La₃IrO₇ [Cmcm, No. 63] by r2SCAN+rVV10 => calculated least direct gap 0.27 eV
Cd₃In₂S₆ [P3m1, No. 156] by HSE06 => calculated band gap 1.49 eV
Sr2Bi2O3S2 [C2] by r2SCAN => volume 21.1 Å³ per atom
NaCoPO₄ [P2₁, No. 4] by PBE => density 2.90 g/cm³, energy above competing phases 11 meV/atom, cohesive energy 4.98 eV/atom
LaAuPb [P6₃mc, No. 186] by r2SCAN => energy of formation -0.84 eV per atom
Li7Fe2N3 [P6/mmm] by r2SCAN => largest atomic moment 2.39 μB, magnetisation 0.00 T, size of the spin polarisation at Fermi level 0.0 %, lead of parallel spins over the best other order -463 meV per magnetic atom
ReCl4 [C2] by HSE06 => calculated band gap 2.35 eV
U₂Si [Cmcm, No. 63] by r2SCAN => energy of formation -0.25 eV per atom